HSE predicts that a singly coordinated O with a dangling bond, bonded to one Si, near the SiO2/Si(001) interface, interface model 2 (3.8 Å into the amorphous SiO2 from interface 2) (remark: one site in one model; one charge is only metastable; its depth differs with its charge; this method missed its lab check; includes rebonding) has an unrelaxed charge transition level (0 → -1, initial-state geometry) with respect to the valence band top of Si of 0.93 eV, an E(q = -1, geometry of q = 0) − E(q = -1, relaxed geometry) of 1.32 eV and a ΔQ between the relaxed geometries of charge states 0 and -1 of 8.8 amu^½ Å.